Computed values

NiPdCu2In2 (P-6m2) was studied in PET-OMat-S (machine-learned potential), where its formation energy per atom equals -0.10 eV/atom.
Within PET-MAD-S 1.6 (machine-learned potential), GaAlN2 (R-3m) is found to have a formation energy per atom of -0.84 eV/atom.
Within MACE-MPA-0 (machine-learned potential), Mg3GeO4 (Cmmm) is found to have a formation energy per atom of -2.22 eV/atom.
Within r²SCAN+rVV10, cubic K2TeBr6 (Fm-3m) (remark: doubtful: it includes the strain energy of another functional's geometry) is found to have a formation energy per atom of -1.32 eV/atom.
ZnGeAl (P4mm) was studied in PBEsol, where its formation energy per atom equals 0.17 eV/atom.
MoSiC2 (P3m1) was studied in MACE-MPA-0 (machine-learned potential), where its formation energy per atom equals 0.11 eV/atom.
Within AM05, AgInBi2 (Immm) is found to have a formation energy per atom of 0.12 eV/atom.
TiPtS4 (P-3m1) was studied in SevenNet-0 (machine-learned potential) (remark: doubtful: it includes the strain energy of another functional's geometry), where its formation energy per atom equals -0.81 eV/atom.
TaNi2 (I4/mmm) was studied in PBE, where its formation energy per atom equals -0.34 eV/atom.
In experiments on SiO2 (cristobalite), the formation enthalpy is -909.5 kJ/mol (298 K, marked uncertain). Within MACE-MPA-0+D3(BJ) (machine-learned potential), silica (Ima2) is found to have a formation energy per atom of -2.97 eV/atom.
CsCu3S2 (P-3m1) was studied in MS2, where its formation energy per atom equals -0.49 eV/atom.
Within PET-OMat-S (machine-learned potential), HfZrN2 (P4/mmm) is found to have a formation energy per atom of -1.81 eV/atom.
CoIn3 (P4_2/mnm) was studied in PBEsol, where its formation energy per atom equals -0.08 eV/atom.
ScSi2VO8 (I-4m2) was studied in RPBE, where its formation energy per atom equals -2.40 eV/atom.
Within PBEsol, NaLaHfTiO6 (F-43m) is found to have a formation energy per atom of -3.18 eV/atom.
Within SCAN, ZrTi3Si4 (Pmm2) (remark: doubtful: it includes the strain energy of another functional's geometry) is found to have a formation energy per atom of -0.51 eV/atom.
Zn4Se3Te (Pmm2) was studied in PBEsol, where its formation energy per atom equals -0.58 eV/atom.
Within PBEsol, NbSiC2 (P6_3mc) is found to have a formation energy per atom of 0.13 eV/atom.
TaPtTe4 (P2/m) was studied in r2SCAN (remark: doubtful: it includes the strain energy of another functional's geometry), where its formation energy per atom equals -0.29 eV/atom.
Ti2AgCu (P4mm) was studied in PET-OMat-S (machine-learned potential), where its formation energy per atom equals -0.09 eV/atom.
When PbTiO3 (tetragonal, P4mm) is measured, the formation enthalpy is -1145.2 kJ/mol (298 K). cubic PbTiO3 (Pm-3m) was studied in r2SCAN, where its formation energy per atom equals -2.56 eV/atom.
PbCdS2 (P3m1) was studied in r2SCAN, where its formation energy per atom equals -0.59 eV/atom.
AlGaO3 (Cm) was studied in SevenNet-0 (machine-learned potential), where its formation energy per atom equals -2.42 eV/atom.
Experimentally, Pt0.5Ni0.5 (alloy, Fm-3m) has a formation enthalpy of -9.264 kJ/mol (298 K, solid solution, from solid Pt and Ni). L10 NiPt was studied in revPBE (remark: doubtful: it includes the strain energy of another functional's geometry), where its formation energy per atom equals -0.07 eV/atom.